Relaxed structures from a DFT study of MeOH adsorbed on AlN(0001), with OH on three in four of the top Al atoms and H2O on the rest

They can include metastable forms and reference structures, such as a clean host or a free molecule. Learned potentials proposed many of the starting structures, and made any amorphous part.

A slab (Al48CH28N48O13), relaxed in r2SCAN+rVV10 with the first 57 atoms held:
138
Lattice="10.7517 0 0 -5.3759 9.3113 0 0 0 28" pbc="T T F"
H 1.787 0.009 5.001
H -0.886 1.552 5
H 1.787 3.095 5.001
H 7.163 3.113 5
H 4.49 4.656 5.001
H 1.786 6.216 5.001
H 7.163 6.199 5.001
H -0.886 7.76 5.001
H 1.787 9.302 5.001
N 7.169 0.002 6.023
N 4.48 1.552 6.023
N 9.854 1.552 6.022
N 1.793 3.105 6.023
N 7.169 3.102 6.023
N -0.896 4.656 6.023
N 4.478 4.656 6.023
N -3.583 6.209 6.023
N 1.793 6.206 6.023
N -0.898 7.76 6.023
N 4.48 7.759 6.023
N -3.583 9.31 6.023
Al 3.62 0.064 6.588
Al 0.896 1.552 6.617
Al 6.199 1.552 6.587
Al 3.621 3.04 6.587
Al -1.756 3.167 6.588
Al 0.823 4.655 6.587
Al 6.272 4.655 6.618
Al -1.755 6.144 6.587
Al 3.62 6.271 6.587
Al 0.896 7.76 6.617
Al 6.199 7.759 6.587
Al 3.621 9.248 6.588
N 3.584 0 8.482
N 8.96 0 8.482
N 0.896 1.552 8.482
N 6.272 1.552 8.482
N -1.792 3.104 8.482
N 3.584 3.104 8.482
N 0.896 4.656 8.482
N 6.272 4.656 8.482
N -1.792 6.207 8.482
N 3.584 6.207 8.482
N -4.48 7.759 8.482
N 0.896 7.759 8.482
Al 1.792 0 9.071
Al 7.168 0 9.071
Al -0.896 1.552 9.071
Al 4.48 1.552 9.071
Al 1.792 3.104 9.071
Al 7.168 3.104 9.071
Al -0.896 4.656 9.071
Al 4.48 4.656 9.071
Al -3.584 6.207 9.071
Al 1.792 6.207 9.071
Al -0.896 7.759 9.071
Al 4.48 7.759 9.071
N 1.784 0.004 10.945
N 9.846 1.554 10.949
N 1.8 3.102 10.949
N 7.169 6.199 10.948
N 4.487 1.554 10.953
N 7.159 3.107 10.953
N -0.887 4.65 10.951
N 4.483 4.659 10.955
N 1.792 6.208 10.957
N -0.896 7.761 10.951
N 4.48 7.763 10.955
N 1.793 9.305 10.961
Al 3.579 0.01 11.542
Al 0.885 1.563 11.548
Al 8.963 0 11.58
Al 6.276 1.553 11.579
Al 3.593 3.105 11.58
Al 8.949 3.11 11.57
Al 0.904 4.649 11.577
Al 6.269 4.656 11.588
Al -1.789 6.196 11.554
Al 3.588 6.211 11.576
Al 0.894 7.754 11.566
Al 6.273 7.75 11.554
N 3.558 0.007 13.422
N 0.871 1.56 13.41
N 8.937 3.121 13.443
N -1.776 6.195 13.428
N -4.465 7.752 13.431
N 8.96 0.003 13.479
N 6.285 1.538 13.47
N 3.607 3.097 13.463
N 0.922 4.638 13.464
N 6.271 4.667 13.468
N 3.589 6.224 13.457
N 0.872 7.748 13.454
Al 1.764 0.014 13.955
Al -0.925 7.758 13.972
Al 1.786 9.291 14.039
Al 4.484 1.533 14.076
Al 9.839 1.579 14.052
Al 1.808 3.072 14.07
Al 7.158 3.115 14.097
Al -0.882 4.644 14.068
Al 4.479 4.669 14.086
Al -3.567 6.208 14.063
Al 1.8 6.197 14.053
Al 4.499 7.765 14.084
O 1.559 0.107 15.793
O 4.469 1.176 15.803
O -0.924 1.726 15.808
O 1.839 2.731 15.798
O 6.921 3.197 15.831
O -0.879 4.538 15.815
O 4.37 4.784 15.832
O -3.384 6.403 15.817
O 1.795 6.364 15.815
O -1.192 7.837 15.799
O 4.707 7.94 15.832
O 1.706 8.943 15.82
H 1.556 1.09 16.037
H -2.065 7.361 16.02
H 1.759 7.94 15.993
H -4.683 8.961 16.033
H -0.756 2.66 16.053
H -1.181 8.801 16.076
H 2.555 5.941 16.241
H 5.008 7.118 16.242
H 5.177 1.588 16.309
H 2.627 3.042 16.258
H 5.099 4.346 16.291
H -0.146 4.978 16.261
H -3.121 5.581 16.253
H 7.553 2.833 16.456
H 7.558 0.145 16.598
H 9.009 1.183 16.954
O 8.269 0.898 17.593
H 3.869 8.485 18.225
C 8.812 0.089 18.635
H 9.582 0.641 19.179
H 2.629 9.15 19.323

A slab (Al48CH28N48O13), relaxed in r2SCAN+rVV10 with the first 57 atoms held:
138
Lattice="10.7517 0 0 -5.3759 9.3113 0 0 0 28" pbc="T T F"
H 1.787 0.009 5.001
H -0.886 1.552 5
H 1.787 3.095 5.001
H 7.163 3.113 5
H 4.49 4.656 5.001
H 1.786 6.216 5.001
H 7.163 6.199 5.001
H -0.886 7.76 5.001
H 1.787 9.302 5.001
N 7.169 0.002 6.023
N 4.48 1.552 6.023
N 9.854 1.552 6.022
N 1.793 3.105 6.023
N 7.169 3.102 6.023
N -0.896 4.656 6.023
N 4.478 4.656 6.023
N -3.583 6.209 6.023
N 1.793 6.206 6.023
N -0.898 7.76 6.023
N 4.48 7.759 6.023
N -3.583 9.31 6.023
Al 3.62 0.064 6.588
Al 0.896 1.552 6.617
Al 6.199 1.552 6.587
Al 3.621 3.04 6.587
Al -1.756 3.167 6.588
Al 0.823 4.655 6.587
Al 6.272 4.655 6.618
Al -1.755 6.144 6.587
Al 3.62 6.271 6.587
Al 0.896 7.76 6.617
Al 6.199 7.759 6.587
Al 3.621 9.248 6.588
N 3.584 0 8.482
N 8.96 0 8.482
N 0.896 1.552 8.482
N 6.272 1.552 8.482
N -1.792 3.104 8.482
N 3.584 3.104 8.482
N 0.896 4.656 8.482
N 6.272 4.656 8.482
N -1.792 6.207 8.482
N 3.584 6.207 8.482
N -4.48 7.759 8.482
N 0.896 7.759 8.482
Al 1.792 0 9.071
Al 7.168 0 9.071
Al -0.896 1.552 9.071
Al 4.48 1.552 9.071
Al 1.792 3.104 9.071
Al 7.168 3.104 9.071
Al -0.896 4.656 9.071
Al 4.48 4.656 9.071
Al -3.584 6.207 9.071
Al 1.792 6.207 9.071
Al -0.896 7.759 9.071
Al 4.48 7.759 9.071
N -0.893 1.552 10.948
N 7.163 3.105 10.948
N -0.886 4.652 10.946
N 4.478 4.655 10.946
N 7.17 6.199 10.947
N 4.483 7.755 10.945
N 1.791 0.011 10.959
N 4.485 1.549 10.962
N 1.792 3.101 10.956
N 1.784 6.216 10.954
N -0.9 7.768 10.956
N 1.791 9.305 10.96
Al -4.476 7.757 11.543
Al 3.581 0.008 11.588
Al 0.889 1.562 11.587
Al 6.277 1.553 11.571
Al -1.791 3.107 11.559
Al 3.585 3.103 11.575
Al 0.902 4.655 11.582
Al 6.264 4.651 11.561
Al -1.78 6.199 11.553
Al 3.58 6.207 11.56
Al 0.884 7.759 11.581
Al 3.593 9.307 11.556
N 3.602 3.102 13.449
N 8.952 3.107 13.424
N 6.26 4.658 13.44
N -1.779 6.189 13.421
N 3.576 6.209 13.433
N -4.463 7.745 13.418
N 3.597 9.291 13.432
N 3.567 0.018 13.494
N 6.3 1.548 13.466
N 0.873 1.559 13.475
N 0.916 4.661 13.464
N 0.864 7.77 13.475
Al 1.762 0.001 14.033
Al -3.569 6.194 13.964
Al 4.492 7.739 14.039
Al 1.809 9.297 13.998
Al 4.497 1.564 14.079
Al 9.822 1.555 14.068
Al 1.806 3.1 14.101
Al 7.179 3.123 14.052
Al -0.879 4.63 14.072
Al 4.467 4.667 14.058
Al 1.792 6.218 14.066
Al -0.933 7.745 14.081
O 9.496 1.437 15.794
O 4.665 1.519 15.834
O 1.893 2.99 15.83
O 7.07 3.316 15.815
O -0.926 4.436 15.803
O 4.41 4.848 15.814
O -3.367 6.075 15.809
O 1.853 6.495 15.816
O -1.224 7.51 15.8
O 4.682 7.749 15.8
O -3.89 9.078 15.799
O 1.999 9.068 15.831
H -2.49 6.558 16.025
H 2.01 8.054 16.019
H -4.736 8.549 16.022
H 8.223 0.177 16.127
H 7.456 5.119 16.06
H 4.717 6.844 16.149
H 5.498 1.895 16.152
H 2.694 3.377 16.199
H -0.844 2.14 16.311
H 7.838 2.931 16.258
H 5.055 4.324 16.302
H -0.235 4.887 16.297
H 2.532 5.982 16.272
H -1.073 8.184 16.468
H 2.054 0.087 16.596
H 3.694 1.01 16.974
O 3.076 0.503 17.582
H 1.935 2.146 18.158
C 2.576 1.377 18.595
H 3.404 1.846 19.132
H 2.002 0.775 19.298

A slab (Al48CH28N48O13), relaxed in r2SCAN+rVV10 with the first 57 atoms held:
138
Lattice="10.7517 0 0 -5.3759 9.3113 0 0 0 28" pbc="T T F"
H 1.787 0.009 5.001
H -0.886 1.552 5
H 1.787 3.095 5.001
H 7.163 3.113 5
H 4.49 4.656 5.001
H 1.786 6.216 5.001
H 7.163 6.199 5.001
H -0.886 7.76 5.001
H 1.787 9.302 5.001
N 7.169 0.002 6.023
N 4.48 1.552 6.023
N 9.854 1.552 6.022
N 1.793 3.105 6.023
N 7.169 3.102 6.023
N -0.896 4.656 6.023
N 4.478 4.656 6.023
N -3.583 6.209 6.023
N 1.793 6.206 6.023
N -0.898 7.76 6.023
N 4.48 7.759 6.023
N -3.583 9.31 6.023
Al 3.62 0.064 6.588
Al 0.896 1.552 6.617
Al 6.199 1.552 6.587
Al 3.621 3.04 6.587
Al -1.756 3.167 6.588
Al 0.823 4.655 6.587
Al 6.272 4.655 6.618
Al -1.755 6.144 6.587
Al 3.62 6.271 6.587
Al 0.896 7.76 6.617
Al 6.199 7.759 6.587
Al 3.621 9.248 6.588
N 3.584 0 8.482
N 8.96 0 8.482
N 0.896 1.552 8.482
N 6.272 1.552 8.482
N -1.792 3.104 8.482
N 3.584 3.104 8.482
N 0.896 4.656 8.482
N 6.272 4.656 8.482
N -1.792 6.207 8.482
N 3.584 6.207 8.482
N -4.48 7.759 8.482
N 0.896 7.759 8.482
Al 1.792 0 9.071
Al 7.168 0 9.071
Al -0.896 1.552 9.071
Al 4.48 1.552 9.071
Al 1.792 3.104 9.071
Al 7.168 3.104 9.071
Al -0.896 4.656 9.071
Al 4.48 4.656 9.071
Al -3.584 6.207 9.071
Al 1.792 6.207 9.071
Al -0.896 7.759 9.071
Al 4.48 7.759 9.071
N 1.782 0.005 10.945
N 9.848 1.554 10.943
N 7.164 3.108 10.949
N -3.579 6.199 10.943
N 4.482 1.557 10.957
N 1.796 3.105 10.958
N -0.882 4.651 10.952
N 4.48 4.655 10.961
N 1.789 6.211 10.964
N -0.896 7.764 10.951
N 4.48 7.751 10.951
N 1.791 9.308 10.954
Al 3.576 0.01 11.545
Al 6.274 7.748 11.55
Al 0.882 1.562 11.554
Al 6.275 1.556 11.568
Al -1.796 3.109 11.568
Al 3.586 3.104 11.595
Al 0.903 4.653 11.596
Al 6.274 4.657 11.575
Al -1.785 6.196 11.554
Al 3.583 6.205 11.586
Al 0.893 7.761 11.568
Al 3.592 9.306 11.558
N 3.551 0.008 13.424
N 0.861 1.553 13.418
N 8.949 3.116 13.44
N 6.283 4.667 13.447
N -1.768 6.197 13.424
N -4.465 7.744 13.423
N 3.591 9.294 13.434
N 6.285 1.547 13.454
N 3.594 3.095 13.494
N 0.918 4.65 13.496
N 3.579 6.208 13.477
N 0.873 7.777 13.459
Al 1.755 0.005 13.96
Al 7.182 0 14.004
Al -0.926 7.761 13.98
Al 4.487 1.526 14.079
Al 9.821 1.558 14.055
Al 1.783 3.065 14.095
Al 7.168 3.115 14.074
Al -0.892 4.642 14.088
Al 4.499 4.663 14.075
Al -3.559 6.209 14.057
Al 1.785 6.222 14.084
Al 4.501 7.755 14.07
O 1.526 0.087 15.792
O 4.537 1.119 15.791
O 9.552 1.468 15.787
O 1.657 2.67 15.798
O 6.953 3.181 15.817
O -1 4.561 15.832
O 4.641 4.738 15.832
O -3.358 6.403 15.811
O 1.688 6.539 15.813
O -1.198 7.848 15.801
O 4.699 7.887 15.82
O 1.981 9.047 15.828
H 1.502 1.077 16.034
H -2.086 7.388 16.009
H 1.92 8.019 16.012
H -4.709 8.922 16.031
H 8.215 0.096 16.148
H 5.458 4.295 16.131
H -1.168 8.819 16.07
H -2.964 5.608 16.2
H 4.964 7.05 16.223
H 5.224 1.557 16.305
H -0.869 2.244 16.256
H 7.713 2.908 16.338
H -0.347 5.064 16.327
H 1.999 3.226 16.518
H 2.035 5.938 16.504
H 3.523 4.643 16.905
O 2.688 4.632 17.47
C 3.041 4.794 18.837
H 3.584 5.73 18.995
H 3.66 3.962 19.185
H 2.124 4.817 19.424

A slab (Al48CH28N48O13), relaxed in r2SCAN+rVV10 with the first 57 atoms held:
138
Lattice="10.7517 0 0 -5.3759 9.3113 0 0 0 28" pbc="T T F"
H 1.787 0.009 5.001
H -0.886 1.552 5
H 1.787 3.095 5.001
H 7.163 3.113 5
H 4.49 4.656 5.001
H 1.786 6.216 5.001
H 7.163 6.199 5.001
H -0.886 7.76 5.001
H 1.787 9.302 5.001
N 7.169 0.002 6.023
N 4.48 1.552 6.023
N 9.854 1.552 6.022
N 1.793 3.105 6.023
N 7.169 3.102 6.023
N -0.896 4.656 6.023
N 4.478 4.656 6.023
N -3.583 6.209 6.023
N 1.793 6.206 6.023
N -0.898 7.76 6.023
N 4.48 7.759 6.023
N -3.583 9.31 6.023
Al 3.62 0.064 6.588
Al 0.896 1.552 6.617
Al 6.199 1.552 6.587
Al 3.621 3.04 6.587
Al -1.756 3.167 6.588
Al 0.823 4.655 6.587
Al 6.272 4.655 6.618
Al -1.755 6.144 6.587
Al 3.62 6.271 6.587
Al 0.896 7.76 6.617
Al 6.199 7.759 6.587
Al 3.621 9.248 6.588
N 3.584 0 8.482
N 8.96 0 8.482
N 0.896 1.552 8.482
N 6.272 1.552 8.482
N -1.792 3.104 8.482
N 3.584 3.104 8.482
N 0.896 4.656 8.482
N 6.272 4.656 8.482
N -1.792 6.207 8.482
N 3.584 6.207 8.482
N -4.48 7.759 8.482
N 0.896 7.759 8.482
Al 1.792 0 9.071
Al 7.168 0 9.071
Al -0.896 1.552 9.071
Al 4.48 1.552 9.071
Al 1.792 3.104 9.071
Al 7.168 3.104 9.071
Al -0.896 4.656 9.071
Al 4.48 4.656 9.071
Al -3.584 6.207 9.071
Al 1.792 6.207 9.071
Al -0.896 7.759 9.071
Al 4.48 7.759 9.071
N 1.785 0.004 10.946
N 9.848 1.554 10.944
N 1.798 3.102 10.95
N 7.159 3.11 10.946
N -0.887 4.65 10.947
N -3.578 6.2 10.945
N 4.482 7.755 10.95
N 4.482 1.553 10.952
N 4.479 4.657 10.955
N 1.787 6.215 10.965
N -0.887 7.761 10.964
N 1.789 9.303 10.963
Al 3.579 0.007 11.548
Al 0.884 1.563 11.55
Al 6.274 1.557 11.569
Al 3.59 3.103 11.583
Al 8.95 3.11 11.561
Al 0.902 4.649 11.578
Al 6.268 4.659 11.576
Al -1.785 6.194 11.558
Al 3.584 6.208 11.578
Al 6.274 7.749 11.55
Al 0.9 7.759 11.601
Al 3.59 9.307 11.564
N 3.555 0.001 13.429
N 0.866 1.558 13.416
N 6.281 1.555 13.447
N 8.935 3.115 13.429
N 6.265 4.675 13.45
N -1.769 6.189 13.432
N -4.463 7.747 13.424
N 3.593 9.302 13.442
N 3.602 3.09 13.47
N 0.916 4.636 13.458
N 3.583 6.217 13.458
N 0.89 7.766 13.535
Al 1.758 0.008 13.959
Al 7.189 0.024 14.046
Al 9.829 1.569 14.032
Al -0.931 7.755 13.994
Al 4.49 1.525 14.075
Al 1.801 3.07 14.075
Al 7.154 3.129 14.072
Al -0.882 4.627 14.074
Al 4.481 4.665 14.075
Al -3.566 6.205 14.054
Al 1.804 6.179 14.093
Al 4.497 7.758 14.066
O 1.525 0.068 15.793
O 7.426 0.204 15.839
O 4.536 1.125 15.791
O 9.638 1.548 15.787
O 1.812 2.68 15.796
O 6.957 3.308 15.81
O -0.873 4.47 15.814
O 4.394 4.772 15.827
O -3.373 6.372 15.814
O -1.219 7.77 15.812
O 4.697 7.896 15.816
O 1.855 6.055 15.855
H 8.311 0.648 16.038
H 1.52 1.045 16.049
H -2.093 7.255 16.018
H -4.717 8.909 16.027
H -1.218 8.708 16.138
H -0.926 2.426 16.163
H -0.081 4.803 16.249
H -3.177 5.52 16.23
H 2.686 5.642 16.153
H 4.958 7.055 16.216
H 5.251 1.536 16.287
H 2.564 3.008 16.3
H 5.131 4.337 16.276
H 7.628 2.91 16.369
H 1.757 8.853 16.614
H 1.49 7.107 16.958
O 1.395 7.901 17.576
H 3.423 7.916 18.077
C 2.441 7.814 18.55
H 2.384 6.86 19.076
H 2.295 8.621 19.267

A slab (Al48CH28N48O13), relaxed in r2SCAN+rVV10 with the first 57 atoms held:
138
Lattice="10.7517 0 0 -5.3759 9.3113 0 0 0 28" pbc="T T F"
H 1.787 0.009 5.001
H -0.886 1.552 5
H 1.787 3.095 5.001
H 7.163 3.113 5
H 4.49 4.656 5.001
H 1.786 6.216 5.001
H 7.163 6.199 5.001
H -0.886 7.76 5.001
H 1.787 9.302 5.001
N 7.169 0.002 6.023
N 4.48 1.552 6.023
N 9.854 1.552 6.022
N 1.793 3.105 6.023
N 7.169 3.102 6.023
N -0.896 4.656 6.023
N 4.478 4.656 6.023
N -3.583 6.209 6.023
N 1.793 6.206 6.023
N -0.898 7.76 6.023
N 4.48 7.759 6.023
N -3.583 9.31 6.023
Al 3.62 0.064 6.588
Al 0.896 1.552 6.617
Al 6.199 1.552 6.587
Al 3.621 3.04 6.587
Al -1.756 3.167 6.588
Al 0.823 4.655 6.587
Al 6.272 4.655 6.618
Al -1.755 6.144 6.587
Al 3.62 6.271 6.587
Al 0.896 7.76 6.617
Al 6.199 7.759 6.587
Al 3.621 9.248 6.588
N 3.584 0 8.482
N 8.96 0 8.482
N 0.896 1.552 8.482
N 6.272 1.552 8.482
N -1.792 3.104 8.482
N 3.584 3.104 8.482
N 0.896 4.656 8.482
N 6.272 4.656 8.482
N -1.792 6.207 8.482
N 3.584 6.207 8.482
N -4.48 7.759 8.482
N 0.896 7.759 8.482
Al 1.792 0 9.071
Al 7.168 0 9.071
Al -0.896 1.552 9.071
Al 4.48 1.552 9.071
Al 1.792 3.104 9.071
Al 7.168 3.104 9.071
Al -0.896 4.656 9.071
Al 4.48 4.656 9.071
Al -3.584 6.207 9.071
Al 1.792 6.207 9.071
Al -0.896 7.759 9.071
Al 4.48 7.759 9.071
N 1.782 0.009 10.948
N 9.847 1.557 10.946
N 7.171 6.197 10.944
N 4.484 7.754 10.944
N 4.485 1.554 10.955
N 1.796 3.105 10.957
N 7.162 3.109 10.952
N -0.884 4.649 10.955
N 4.482 4.654 10.954
N 1.788 6.212 10.96
N -0.896 7.762 10.955
N 1.789 9.305 10.957
Al 3.576 0.01 11.546
Al 6.276 7.749 11.546
Al 0.879 1.566 11.559
Al 6.277 1.557 11.572
Al 3.59 3.103 11.586
Al 8.951 3.11 11.578
Al 0.905 4.653 11.594
Al 6.27 4.656 11.585
Al -1.788 6.194 11.555
Al 3.587 6.206 11.57
Al 0.893 7.757 11.574
Al 3.592 9.305 11.552
N 3.551 0.007 13.428
N 0.855 1.563 13.431
N -1.773 6.195 13.425
N 3.588 6.214 13.444
N -4.459 7.749 13.418
N 3.593 9.291 13.423
N 6.288 1.544 13.459
N 3.602 3.09 13.474
N 8.939 3.119 13.456
N 0.927 4.652 13.491
N 6.27 4.669 13.462
N 0.873 7.767 13.477
Al 1.754 0.011 13.959
Al -0.93 7.757 13.979
Al 1.81 9.308 14
Al 4.489 1.527 14.073
Al 9.812 1.558 14.056
Al 1.802 3.072 14.086
Al 7.154 3.119 14.106
Al -0.883 4.644 14.086
Al 4.479 4.668 14.082
Al -3.565 6.209 14.057
Al 1.81 6.219 14.081
Al 4.504 7.751 14.052
O 1.511 0.057 15.794
O 4.534 1.147 15.796
O 9.523 1.377 15.778
O 1.793 2.71 15.81
O 6.877 3.199 15.83
O -0.928 4.594 15.827
O 4.385 4.792 15.831
O -3.367 6.398 15.813
O 1.891 6.473 15.829
O -1.185 7.838 15.806
O 4.721 7.871 15.805
O 2.036 9.118 15.834
H -2.061 7.36 16.021
H 2.078 8.128 16.047
H -4.73 8.873 16.016
H 8.282 0.269 16.059
H 1.491 1.022 16.066
H -1.171 8.803 16.08
H -3.046 5.577 16.212
H 2.633 6.005 16.239
H 4.962 7.02 16.196
H 5.257 1.582 16.264
H 2.544 3.043 16.312
H 5.125 4.338 16.258
H -0.134 4.887 16.283
H -1.134 2.139 16.363
H 7.539 2.942 16.487
O 8.523 2.785 18.117
H -1.903 4.778 18.098
H 8.121 2.111 18.672
C 8.311 4.065 18.718
H 7.249 4.329 18.731
H -2.042 4.096 19.735
